Simulation summary

Crystal	System	Method	Remark	Result
reactant complex of the gas-phase protolysis Ti(N(CH3)2)2Cl2 + CH3OH → Ti(N(CH3)2)(CH3O)Cl2 + HN(CH3)2	spin multiplicity 1	ωB97X-D3(BJ)	-	S$_{rel}$ (298 K, 1 bar, separated reactants as zero) -168.1 J/(mol K); net charge of the first reactant fragment from Hirshfeld population analysis -0.17 e
the reaction MoF6* → MoF5* + F* on Mo(321) precovered with 7.2 CO per nm²	1.11 nm² cell	harmonic transition-state theory on optB88-vdW//rev-vdW-DF2	the same calculation in rev-vdW-DF2 missed its lab check on clean surfaces' barriers; the layer rearranges into a higher form than its reference, and a lower one may exist; an adsorbed state may be short-lived; may be too fast, as any rise to the separated fragments isn't counted	lg(k$_{fwd}$/s⁻¹) at 200 °C 9.2; lg(k$_{fwd}$/s⁻¹) at 300 °C 9.4; lg(k$_{fwd}$/s⁻¹) at 400 °C 9.6
clean surface of HfO$_{2}$ in the amorphous phase	surface O atom (bonded to H and 2 Hf; donating an H bond to O; 0.2 Å above the adsorbate-free surface's top heavy atom) beside reacted acetylacetone (enol) (split into C5H7O2 (on Hf) and H (on O)), areal coverage of 0.84 per square nanometer	PBEsol ΔSCF on r²SCAN+rVV10 geometries	its lab check passed, but had no case like this; one small patch, and a learned potential made the glass; other products may be lower	O 1s BE (vs. E$_{vac}$ of the adsorbate-free surface, one-point calibration to experiment) 537.49 eV; oxygen 1s core-electron binding energy shift (ΔCEBE) from the same level in the substrate 1.72 eV
α-cristobalite SiO$_{2}$(101) with a single-silanol density of 4.9 nm⁻²	band of the bend of OH bonded to Si (one mode per cell) at the reacting site after the step O-SiMe3* + GaMe3 → O-GaMe2* + SiMe4 (earlier: SiMe3(NMe2) binds at O-H and loses NMe2 as HNMe2), 1.6 nm² surface cell	DFT-PBEsol	such values missed their lab check in r2SCAN+rVV10; the product may have lower forms	harmonic vibrational wavenumber ν̃ 1027 cm⁻¹
Sb2Te3	recoiling Te atom, tetradymite structure, bonded to 3 Sb, 140-atom cell at 0 K, at r2SCAN+rVV10's lattice, kicked along [0.09 0.91 -1 0.08], 16° from pointing at a bonded neighbour, on a line that passes 0.8 Å from the Sb atom 2.9 Å ahead, one trajectory after a recoil of 17.2 eV	r²SCAN molecular dynamics	-	distance between the recoiling atom and its original site 880.59 fs into the recoil 0.60 angstrom
non-crystalline GeSe$_{2}$	reaction Se-Se + CH3OH → Se-OCH3 + H-Se of one molecule with one Se-Se bond, at one 2.36 Å bond picked for a low transition state, with the attacked Se bonded to 1 Ge and 1 Se, and the leaving Se to 1 Se and 1 Ge at an angle of 101° to the bond	PBE0-D3(BJ) on r²SCAN+rVV10 geometries	a learned potential made the glass	calculated gamma-point energy gap of the simulation cell before exposure to the molecule 2.36 eV; calculated reactant-state energy gap of the cell at the Gamma point (molecule alongside) 2.35 eV; calculated E$_{g}$(Γ) of the product cell 2.38 eV
a-InZnO (In:Zn = 5:1)	O atom (bonded to 4 In; 2.98 Å from the defect) at interstitial H (charge -1; as H on metal; nearest metals In at 1.8 Å, In at 2.1 Å, In at 2.8 Å, In at 3.1 Å and In at 3.2 Å)	HSE06 on r²SCAN geometries	such values missed their lab check; a learned potential made the glass; usually not the lowest form at this charge	¹⁷O QCC (C_Q) 2.00 MHz
(0001) surface of β-Si$_{3}$N$_{4}$ terminated by NH$_{2}$ (6.0 nm⁻²) and NH (6.0 nm⁻²)	etch step (*N)2(*NH)GeF + HF(g) + H2O(g) → (*N)2GeF2···*NH2 + H2O(g) (HF adding across the Ge-N back bond (to *NH), with H2O as the proton's relay; Ge in place of the reacting Si atom), cell area 1.50 nm²	transition-state theory on r²SCAN+rVV10	this method missed its lab check on barriers; a proton is already shared or passed in the adsorbed state	log10(k/s⁻¹) for barrier crossing from the adsorbed state at 25 °C -5.0; log10(k/s⁻¹) for barrier crossing from the adsorbed state at 250 °C 2.2; log10(k/s⁻¹) for barrier crossing from the adsorbed state at 600 °C 6.1
wurtzite GaN	Al$_{Ga}$–Be$_{Ga}$ center, q = 0, S = 1/2, approximate Cs symmetry	PBEsol on HSE06 geometries	-	total net spin on aluminum atoms 0.00 electrons; total net spin on beryllium atoms 0.00 electrons; total net spin on gallium atoms 0.01 electrons; total net spin on nitrogen atoms 0.99 electrons
(100) surface of Si$_{0.5}$Ge$_{0.5}$ in the 2×1 reconstruction with one Cl at each end of every dimer	etch step (*Si)SiCl3 → *SiCl + SiCl2(g) (SiCl2 leaving; once the site has reacted with 2 HCl), Si site (starting bonds Cl 2.04, Cl 2.04, Cl 2.04, Si 2.38 Å) whose 2.04 Å and 2.38 Å bonds are both broken, cell area 1.22 nm²	r²SCAN+rVV10	includes the strain of a crowded layer; its k-points omit Γ, so the gap may be too wide; may include the relief of strain in an etched pit; one random arrangement of the alloy	calculated E$_{g}$ (thin slab with surface states, after the step, any gaseous product desorbed) 1.68 eV
bare Rh(111)	C atom (bonded to 3 H and N; one of 6 alike) of intact adsorbed Al(NMe2)3, coverage 1.01 per nm²	r²SCAN+rVV10	-	shortest C–H bond 1.09 angstrom; largest bond length d(C–H) 1.10 angstrom; bonded C–N distance 1.47 angstrom; height relative to the topmost heavy atom of the surface before adsorption 2.9 angstrom
the aqueous cleavage of the Ta-O bond of TaO(OH)2-OTaO(OH)2 (a cluster model of Ta2O5) by HF2⁻	3 further explicit waters, etchant at 1 mol/L, a path on which the metal first binds the new group	ωB97M-V/C-PCM//B3LYP-D4	this method missed its lab check; the metal has fewer neighbors than in many solids, so may react far more easily than its film; the metal may hold too few waters; ωB97M-V's barriers on metals are below measured ones; forms with a further bridge, which can be much lower, were left out	Δ‡G at 25 °C (greatest increase from the reactants or any preceding local minimum) 81.1 kJ mol⁻¹; log10 of the pseudo-first-order Eyring rate constant per bond in s⁻¹ at 25 °C and 1 mol/L etchant -1.4
polar orthorhombic (Pca21) HfO$_{2}$ with N on 3.12% of the anion sites and H on 3.12% of the anion sites	stress-free conditions, Hf$_{32}$O$_{60}$N$_{2}$H$_{2}$ computational cell, 32 formula units reversing polarization by the lowest-barrier unconstrained path located	HSE06 on r²SCAN+rVV10 geometries	-	calculated VBM–CBM gap (at the transition state) 5.3 eV
PtSSe/PtSe$_{2}$ heterobilayer (PtSSe on top, S-Pt-Se from the bottom) with the top layer slid 7/12 of the long cell diagonal from AbC CbA stacking	sites lettered from the bottom, anions upper-case, strained to a shared lattice, AbC AcB at 1/3	r²SCAN+rVV10	not checked against measurements	stacking energy ΔE$_{stack}$ relative to the AbC AcB registry 6.45 meV per unit cell; interlayer gap Δz between the interfacial atomic planes 2.949 angstrom; dipole potential step (upper vacuum relative to lower vacuum) 470.2 mV
a-InGaZnO$_{4}$ (6.9 OH/nm²)	band of the O-H stretch of weakly hydrogen-bonded OH bonded to Ga and W (one mode per cell) at the reacting site after the step O-H* + WF6 → O-WF5* + HF, 1.2 nm² surface cell	r²SCAN+rVV10	such values missed their lab check in r2SCAN+rVV10; one small patch, and a learned potential made the glass; the product may have lower forms	harmonic vibrational wavenumber ν̃ 3647 cm⁻¹; harmonic frequency with H replaced by D 2656 cm⁻¹
B$_{2}$H$_{6}$ on substrate-free monolayer h-BN	adsorbed as the whole molecule, 0.74 per square nanometre	rev-vdW-DF2//r²SCAN+rVV10	not checked against measurements	ΔE$_{ads}$ (negative means binding) -0.23 eV